Crystal	Symmetry	Case	Theory	Result
Ti2Al3(100) surface	No. 139	film thickness 8.3 Å	TASK	E_vac − EF 3.29 eV
TaNbCo3Al3	No. 99	-	WC	DOS within ~0.4 eV of EF 0.899 states/eV per atom; spin polarization near EF 1.16 %; maximum atom-resolved spin moment 0.382 μB
BaRhIrSn2	No. 119	-	PET-OMat-S (machine-learned potential)	lowest Γ-point phonon frequency excluding acoustic modes (imaginary reported as negative) 68.00 cm^-1
CrGe	-	thin film exposing the (10-10) face, thickness of about 12 Å, with substitution of the outermost Ge by Sn	DFT (PBEsol)	mean distance to the closest neighbouring atom 2.425 angstrom; geometric thickness (center to center of the outermost atoms) 10.82 angstrom; distance from a substituted site to the nearest host atom in the film 2.648 angstrom
NbTe4	P4/mcc	(100) surface, 19.5 Å film	AM05	E_vac − EF 4.69 eV
Pt5Ag(010) surface	No. 65	film thickness 11.8 Å	vdW-DF-C09	DOS within ~0.2 eV of EF 1.246 states/eV per atom
Y6In2C	Fm-3m	(111) surface, 11.2 Å film	DFT (PBEsol)	DOS within ~0.2 eV of EF 0.791 states/eV per atom
Rb2AgCrCl6	No. 225	-	DFT (PBEsol)	maximum atom-resolved spin moment 2.764 μB